Simulation summary

an isolated pair of neutral K and Ag atoms, lowest electronic state found, relative to the separate atoms
functional: scalar-relativistic LDA
remark: not checked against measurements
interaction energy at a separation of 2 Å: 0.315 eV
interaction energy at a separation of 2.2 Å: -0.974 eV
interaction energy at a separation of 2.4 Å: -1.619 eV

O + Cl system (two neutral atoms in free space), pair energy minus the sum of the isolated-atom energies, lowest state found
functional: scalar-relativistic Hartree-Fock
remark: not checked against measurements
interaction energy at a separation of 1.4 Å: 0.395 eV

W + Pb system (two neutral atoms in free space), pair energy minus the sum of the isolated-atom energies, lowest state found
functional: scalar-relativistic r2SCAN
remark: not checked against measurements
interaction energy at a separation of 0.45 Å: 7973.0 eV
interaction energy at a separation of 0.5 Å: 5542.1 eV
interaction energy at a separation of 0.6 Å: 2858.7 eV
interaction energy at a separation of 0.7 Å: 1592.1 eV
interaction energy at a separation of 0.8 Å: 927.2 eV
interaction energy at a separation of 0.9 Å: 559.9 eV

pair of neutral Fe atoms in vacuum, pair energy minus the sum of the isolated-atom energies, lowest state found
functional: scalar-relativistic r2SCAN
remark: not checked against measurements
interaction energy at a separation of 1.2 Å: 16.92 eV
interaction energy at a separation of 1.3 Å: 9.499 eV
interaction energy at a separation of 1.4 Å: 4.858 eV
interaction energy at a separation of 1.5 Å: 2.161 eV
interaction energy at a separation of 1.6 Å: 0.743 eV
interaction energy at a separation of 1.8 Å: -0.991 eV